First-principles data

[r2SCAN+rVV10] amorphous SiO2 with an areal OH density of 4.1 groups/nm², reaction O-H* + (O)2MoCl3* → (O)3MoCl2* + HCl (later ligand exchange; following O-H* + MoCl5 → O-MoCl4* + HCl and then O-H* + O-MoCl4* → (O)2MoCl3* + HCl; the grafted Mo is bonded to two O of the surface), cell cross-section 1.45 nm² parallel to the surface (remark: one patch of a glass that a learned potential made): R(H-Cl) in the transition-state geometry, new bond = 1.46 Å, R(Mo-O) in the transition-state geometry, new bond = 2.11 Å, TS bond length of the O–H bond that is cleaved = 1.35 Å, TS bond length of the Mo–Cl bond that is cleaved = 2.64 Å, νi(TS), lower bound = 183 cm⁻¹
[r2SCAN+rVV10] hydroxylated (001) surface of anatase TiO2, bearing 4.7 terminal OH groups per square nanometre, reaction O-H* + TiCl4 → O-TiCl3* + HCl (first ligand exchange), cell cross-section 1.28 nm² parallel to the surface (remark: other bonds change too): R(H-Cl) in the transition-state geometry, new bond = 1.49 Å, R(Ti-O) in the transition-state geometry, new bond = 1.76 Å, TS bond length of the O–H bond that is cleaved = 1.25 Å, TS bond length of the Ti–Cl bond that is cleaved = 3.64 Å, νi(TS), lower bound = 78 cm⁻¹
[r2SCAN+rVV10] Si(001)-(2×1):H surface, apart from the reacting sites, reaction Cl* + H* → HCl(g) (recombinative desorption; both atoms leave one Si atom) with both atoms from the first of two neighbouring top atoms that aren't dimerised (SiH-Cl and SiH-H), cell cross-section 2.36 nm² parallel to the surface: R(H-Cl) in the transition-state geometry, new bond = 1.46 Å, TS bond length of the Si–H bond that is cleaved = 1.79 Å, TS bond length of the Si–Cl bond that is cleaved = 2.88 Å, νi(TS), lower bound = 164 cm⁻¹
[r2SCAN+rVV10] amorphous HfO2 with 6.7 OH per nm², reaction O-H* + PCl3 → O-PCl2* + HCl, 1.19 nm² cell (remark: one patch of a glass that a learned potential made; other bonds change too): H–Cl separation at the saddle point for the bond that forms = 3.11 Å, P–O separation at the saddle point for the bond that forms = 1.81 Å, dTS(O–H) of the bond cleaved in the reaction = 0.97 Å, dTS(P–Cl) of the bond cleaved in the reaction = 2.30 Å, lower bound for the imaginary normal-mode frequency of the first-order saddle point = 52 cm⁻¹
[r2SCAN+rVV10] otherwise H-covered Ge(001)-2×1, strained by −3.0% in its plane, reaction Cl* + H* → HCl(g) (recombinative desorption; both atoms leave one Ge atom) with both atoms from the first of two neighbouring top atoms that aren't dimerised (GeH-Cl and GeH-H), 2.41 nm² cell: R(H-Cl) in the transition-state geometry, new bond = 1.59 Å, TS bond length of the Ge–H bond that is cleaved = 1.69 Å, TS bond length of the Ge–Cl bond that is cleaved = 2.69 Å, νi(TS), lower bound = 703 cm⁻¹
[r2SCAN+rVV10] H:Si0.5Ge0.5(100)-2×1 (two H per dimer, one on each atom), reaction Si-H* + HfCl4 → Si-HfCl3* + HCl (ligand exchange on a hydrogen-ended surface), cell cross-section 1.22 nm² parallel to the surface (remark: one random arrangement of the alloy): R(H-Cl) in the transition-state geometry, new bond = 1.37 Å, R(Hf-Si) in the transition-state geometry, new bond = 2.74 Å, TS bond length of the Si–H bond that is cleaved = 2.21 Å, TS bond length of the Hf–Cl bond that is cleaved = 2.77 Å, νi(TS), lower bound = 281 cm⁻¹